First-principles data

crystal; system; theory; remark; result
amorphous Ga2O3; O atom (bonded to 3 Ga at 1.87 to 1.88 Å), defect-free, quenched sample 4; LAK on r²SCAN geometries; "such values missed their lab check; a learned potential made the glass"; ¹⁷O quadrupolar coupling constant C_Q 5.83 MHz
Pca2_1 HfO2 (101) slab in vacuum (8 cation layers); polar axis c, with 1 × (O replaced by N on the positive face and H⁺ added on the negative face) per 36 Å² cell; r²SCAN+rVV10; not checked against measurements; "eff. coordination no., cation layer 1 from the positive-polarization side 4.7; eff. coordination no., cation layer 2 from the positive-polarization side 6.2; eff. coordination no., cation layer 3 from the positive-polarization side 6.8; eff. coordination no., cation layer 4 from the positive-polarization side 6.7; eff. coordination no., cation layer 5 from the positive-polarization side 6.8; eff. coordination no., cation layer 6 from the positive-polarization side 6.8"